DFT results

## WMo5 (Cmmm)
HSE06 results
electronic DOS in a window of about ±0.2 eV centered on the Fermi energy: 0.439 states/eV per atom

## BaPdP (No. 194), on the lattice of BaCuP
PBEsol results
electronic DOS in a window of about ±0.2 eV centered on the Fermi energy: 0.642 states/eV per atom
direction-averaged Drude plasma frequency: 4.602 eV
in-plane Drude plasma frequency: 5.518 eV
intraband plasma energy for polarisation parallel to the c axis: 1.626 eV
orientationally averaged ρλ figure of merit: 14.75 10⁻¹⁶ Ω m²
in-plane ρλ product: 10.70 10⁻¹⁶ Ω m²

## TaMoAs₂ (No. 44)
HSE06 results
electronic DOS in a window of about ±0.2 eV centered on the Fermi energy: 0.265 states/eV per atom
⟨v_F⟩: 5.877 10⁵ m/s

## CaHfPt₂Sn (No. 119)
optB86b-vdW results
electronic DOS in a window of about ±0.2 eV centered on the Fermi energy: 0.625 states/eV per atom

## Mg₂PdAl (No. 194)
r2SCAN results
electronic DOS in a window of about ±0.2 eV centered on the Fermi energy: 0.303 states/eV per atom

## YIrSi3 (I4mm)
r2SCAN results
electronic DOS in a window of about ±0.2 eV centered on the Fermi energy: 0.253 states/eV per atom

## AlB2-type hafnium diboride, -3% uniaxial strain along [11-20]
TM results
electronic DOS in a window of about ±0.2 eV centered on the Fermi energy: 0.090 states/eV per atom
E_strained − E_unstrained: 17.55 meV atom⁻¹
uniaxial stress (+ tensile, − compressive): -19.61 GPa

## ZrHf₂W (No. 123)
HISS results
electronic DOS in a window of about ±0.2 eV centered on the Fermi energy: 1.129 states/eV per atom
⟨v_F⟩: 4.032 10⁵ m/s

## CaNiCuSi (No. 186)
HSE06 results
electronic DOS in a window of about ±0.2 eV centered on the Fermi energy: 0.304 states/eV per atom

## La₃CuAl₃Si₂ (No. 189)
PBEsol results
electronic DOS in a window of about ±0.2 eV centered on the Fermi energy: 0.526 states/eV per atom
G_VRH: 42.27 GPa
VRH-averaged elastic modulus E: 107.5 GPa
elastic tensor component C11: 107.3 GPa
elastic tensor component C12: 58.53 GPa
elastic tensor component C13: 59.30 GPa

## SrLaAg2P2 (P-3m1)
HSE06 results
electronic DOS in a window of about ±0.2 eV centered on the Fermi energy: 0.304 states/eV per atom

## orthorhombic Ag₃Sn, -1.5% uniaxial strain along [010]
rev-vdW-DF2 results
remark: doubtful
electronic DOS in a window of about ±0.2 eV centered on the Fermi energy: 0.271 states/eV per atom

## CaMgZn₂Cd (No. 119)
PBEsol results
electronic DOS in a window of about ±0.2 eV centered on the Fermi energy: 0.503 states/eV per atom
elastic tensor component C11: 41.14 GPa
elastic tensor component C12: 57.41 GPa
elastic tensor component C13: 44.15 GPa
elastic tensor component C33: 78.64 GPa
elastic tensor component C44: 27.28 GPa

## iron thiochromite (No. 12), -0.8% biaxial strain in the (001) plane
PBEsol results
electronic DOS in a window of about ±0.2 eV centered on the Fermi energy: 0.641 states/eV per atom
E_strained − E_unstrained: 1.596 meV atom⁻¹
mean in-plane normal stress in the tension-positive convention: -2.552 GPa

## Y₂Ir₂In (No. 71)
PBEsol results
electronic DOS in a window of about ±0.2 eV centered on the Fermi energy: 0.665 states/eV per atom
G_VRH: 40.81 GPa
VRH-averaged elastic modulus E: 110.4 GPa
direction-averaged Drude plasma frequency: 3.711 eV
orientationally averaged ρλ figure of merit: 15.51 10⁻¹⁶ Ω m²
Poisson's ratio ν_H in the Hill approximation: 0.353

## BeZr (No. 63)
PBEsol results
electronic DOS in a window of about ±0.2 eV centered on the Fermi energy: 1.271 states/eV per atom
⟨v_F⟩: 2.808 10⁵ m/s
G_VRH: 41.17 GPa
VRH-averaged elastic modulus E: 109.5 GPa
direction-averaged Drude plasma frequency: 4.730 eV
orientationally averaged ρλ figure of merit: 7.499 10⁻¹⁶ Ω m²